PBEsol predicts that YRu3AlSb (space group P-6m2) has a magnetic moment of 0.06 μB/atom.
PBEsol predicts that Cu2Hf5Pt2Zr3 (space group Cm) (external pressure of 3 GPa) has an electronic DOS in a window of about ±0.4 eV centered on the Fermi energy of 0.654 states/eV per atom.
r2SCAN gives HfRb4S4 (space group I-42m) a hole effective mass (harmonic mean over directions) of 2.940 m0.
HSE06 gives AgHgO2PS2 (space group C2) an average electron effective mass of 0.35 m0.
PBEsol predicts that BaFGe (space group R-3m) has a cell volume per atom of 23.5 Å³/atom.
HSE06 gives Ca2In (space group I4/mmm) (remark: doubtful: it includes the strain energy of another functional's geometry) a formation energy from the elements of -0.34 eV/atom.
MS1 predicts that O2Pr2Zr (space group I4/mmm) (remark: doubtful: the cells may be in different spin or electronic states, so their differences needn't come from the stated change) has an electronic DOS in a window of about ±0.2 eV centered on the Fermi energy of 1.494 states/eV per atom.
r2SCAN predicts that AgAlTi (space group P63/mmc) has a frequency of the lowest Γ-point optical mode (negative values denote imaginary frequencies) of 82.82 cm⁻¹.
HISS predicts that C20H8Cl4N2 (space group P21/c) (at 2 GPa) has a calculated band gap of 0.86 eV.
PET-OMat-S (machine-learned potential) predicts that HfMnMo2 (space group F-43m) (remark: without LO-TO splitting) has a highest phonon wavenumber at q = 0 (without LO–TO splitting) of 217 cm⁻¹.
GAM predicts that Ir8Li3ZnGe4 (space group I4/mmm) has a cell volume per atom of 13.3 Å³/atom.
mBEEF predicts that AlB4Mg (space group P6/mmm) has an electronic DOS in a window of about ±0.2 eV centered on the Fermi energy of 0.090 states/eV per atom.